First-principles data

With PBEsol, we obtain for Na2HgSiS3Se [Cm] (remark: doubtful) a directionally averaged hole effective mass (harmonic mean) of 1.078 m₀.
Calculations on Al4PAs2Sb [P-42m] with PBEsol yield a directionally averaged hole effective mass (harmonic mean) of 0.241 m₀, a Voigt–Reuss–Hill shear modulus of 37.43 GPa, a VRH-averaged elastic modulus E of 95.22 GPa, an elastic constant C11 of 103.7 GPa and an elastic constant C12 of 52.34 GPa.
Calculations on Ba3Sc2Cu2O5S2 [I4/mmm] with PBEsol+U yield a directionally averaged hole effective mass (harmonic mean) of 1.041 m₀.
With WC, we obtain for K2SCl4 [I4/mmm] (remark: doubtful) a directionally averaged hole effective mass (harmonic mean) of 5.710 m₀.
Calculations on Cs3TeO4F [P-43m] with r2SCAN+D4 (remark: doubtful) yield a directionally averaged hole effective mass (harmonic mean) of 2.659 m₀.
With AM05, we obtain for Pb4CdS3Se2 [R3m] a directionally averaged hole effective mass (harmonic mean) of 0.220 m₀.
With LDA, we obtain for Sr2BN2H [R-3m] (remark: doubtful) a directionally averaged hole effective mass (harmonic mean) of 5.198 m₀.
With LDA, we obtain for Mg4HgSeTe4 [Imm2] a directionally averaged hole effective mass (harmonic mean) of 0.317 m₀.
With WC, we obtain for K4IClBr2 [I-4] (remark: doubtful) a directionally averaged hole effective mass (harmonic mean) of 8.535 m₀.
Calculations on NaAgTe [Cmme] with PBEsol+D3(BJ) (remark: doubtful: it relaxed to a cell whose proportions differ from the given one's by over 8%) yield a directionally averaged hole effective mass (harmonic mean) of 1.365 m₀.
With PBEsol, we obtain for Ca2CN2BrI [Cm] (remark: doubtful) a directionally averaged hole effective mass (harmonic mean) of 0.884 m₀.
Calculations on W2Mo2SeS7 [P1] with GFN1-xTB (tight binding) (remark: doubtful: it relaxed to a cell whose proportions differ from the given one's by over 8%) yield a directionally averaged hole effective mass (harmonic mean) of 0.806 m₀, a Voigt–Reuss–Hill shear modulus of 33.47 GPa, a VRH-averaged elastic modulus E of 83.95 GPa, a max. Γ phonon freq. (computed cell) of 422.6 cm-1, a WMoSe4–WMoS4 mixing energy (Cm endmembers as reference) of -6.244 meV atom⁻¹ and a Voigt-Reuss-Hill Poisson ratio ν_VRH of 0.254.
With PBEsol, we obtain for rocksalt CsF (+1.5% isotropic strain within the (001) plane) a directionally averaged hole effective mass (harmonic mean) of 1.765 m₀, an E_strained − E_unstrained of 1.782 meV atom⁻¹ and an average in-plane stress (tensile positive) of 0.724 GPa.
With r2SCAN, we obtain for B4AsP3 [P-43m] a directionally averaged hole effective mass (harmonic mean) of 0.260 m₀, a Voigt–Reuss–Hill shear modulus of 164.3 GPa, a VRH-averaged elastic modulus E of 369.0 GPa, a max. Γ phonon freq. (computed cell) of 796.4 cm-1, a BP–BAs mixing energy (F-43m endmembers as reference) of 12.43 meV atom⁻¹ and a Voigt-Reuss-Hill Poisson ratio ν_VRH of 0.123.
Calculations on Ba5SrS2Se4 [C2/m] with HISS yield a directionally averaged hole effective mass (harmonic mean) of 0.525 m₀, a Voigt–Reuss–Hill shear modulus of 25.56 GPa, a VRH-averaged elastic modulus E of 63.91 GPa, a max. Γ phonon freq. (computed cell) of 203.6 cm-1, a Ba3SSe2–Sr3SSe2 mixing energy (Immm endmembers as reference) of 8.993 meV atom⁻¹ and a Voigt-Reuss-Hill Poisson ratio ν_VRH of 0.250.
With PBEsol, we obtain for K2Ca2I5Br [P1] (remark: doubtful) a directionally averaged hole effective mass (harmonic mean) of 1.377 m₀.
With MS-PBEl, we obtain for Ba5SrB2P2O6 [P-6m2] (remark: doubtful) a directionally averaged hole effective mass (harmonic mean) of 0.976 m₀.
Calculations on Sc2InYN4 [P2/m] with r2SCAN (remark: doubtful: two programs disagree under PBEsol) yield a directionally averaged hole effective mass (harmonic mean) of 0.445 m₀.
Calculations on Cd2Hg4SeS5 [Cm] with r2SCAN yield a directionally averaged hole effective mass (harmonic mean) of 0.137 m₀, a max. Γ phonon freq. (computed cell) of 283.2 cm-1 and a CdHg2S3–CdHg2Se3 mixing energy (Cmc21 endmembers as reference) of 4.041 meV atom⁻¹.
Calculations on Ga2Sc2BN5 [Imm2] with PBEsol yield a directionally averaged hole effective mass (harmonic mean) of 1.048 m₀.
Calculations on B2GaAl2N5 [I-4m2] with revTPSS yield a directionally averaged hole effective mass (harmonic mean) of 0.694 m₀.
Calculations on Rb2In2As2O [C2/m] with PBEsol (remark: doubtful) yield a directionally averaged hole effective mass (harmonic mean) of 0.321 m₀.
With PBEsol, we obtain for B2Al2P3As [P3m1] a directionally averaged hole effective mass (harmonic mean) of 0.361 m₀, a Voigt–Reuss–Hill shear modulus of 68.44 GPa, a VRH-averaged elastic modulus E of 168.4 GPa, an elastic constant C11 of 194.3 GPa and an elastic constant C12 of 49.18 GPa.
Calculations on KPtO6I [P312] with SCAN+rVV10 (remark: doubtful) yield a directionally averaged hole effective mass (harmonic mean) of 6.173 m₀.